With HSE06, we obtain for GaNiRuSc (F-43m, No. 216) an elastic constant C44 of 93.63 GPa, a Poisson's ratio (Hill average) of 0.276, a longitudinal speed of sound in a polycrystal of 5.929 km/s, a transverse speed of sound in a polycrystal of 3.297 km/s and an elastic Debye temperature of 452.6 K.
With MS1, we obtain for Cd4Sb3AsBr4 (Cm) (remark: doubtful: it includes the strain energy of another functional's geometry) a formation energy of -0.41 eV per atom.